Calculated properties

## BeHgCdTe3 (Imm2, #44), fixed BeHgZnTe3 cell
revPBE0 results
calculated bandgap energy: 2.26 eV

## InGa4AlNP5 (Cm, #8)
HSE06 hybrid DFT results
calculated bandgap energy: 0.97 eV

## FePt3B2 (Fmm2)
HSE06 hybrid DFT results
calculated bandgap energy: 0.00 eV

## Tl2SnZn2Te4 (C2/m, #12)
HSE06 hybrid DFT results
calculated bandgap energy: 0.86 eV

## InAlSb2 (P3m1, #156), (0001) in-plane biaxial strain of -1.5%
HSE06 hybrid DFT results
calculated bandgap energy: 1.09 eV

## PbH2CdO2Cl2 (P3m1, #156)
evGW0@r²SCAN results
calculated bandgap energy: 4.03 eV

## Cs2NaRhF6 (Fm-3m, #225), +4.5% equibiaxial strain in (001), other strain components zero
r²SCAN50 results
calculated bandgap energy: 8.79 eV

## Mg2GaPN4 (Pmn2_1, #31), (001) in-plane biaxial strain of +1.6%
M05 results
calculated bandgap energy: 5.02 eV

## HfSeTe (P3m1, #156)
BEEF-vdW results
calculated bandgap energy: 0.00 eV

## NiPdAg4 (Pmmm)
HSE06 hybrid DFT results
calculated bandgap energy: 0.00 eV

## Y2O2Se (yttrium oxyselenide) (P-3m1, #164)
ωB97X results
calculated bandgap energy: 7.83 eV

## InAl3P2As2 (Amm2), +1.2% uniaxial strain along [100]
HSE06 hybrid DFT results
calculated bandgap energy: 1.77 eV

## BaAu2SnS2Se2 (C2)
B1WC results
calculated bandgap energy: 1.58 eV

## KAgTe (P-6m2, #187)
rSCAN results
calculated bandgap energy: 0.68 eV

## Ti3TaIn2 (P4/mmm, #123), at p = 10 GPa
DFT-LDA results
calculated bandgap energy: 0.00 eV

## LaZn4 (I4/mmm, #139), fixed LaAu4 cell
HSE06 hybrid DFT results
calculated bandgap energy: 0.00 eV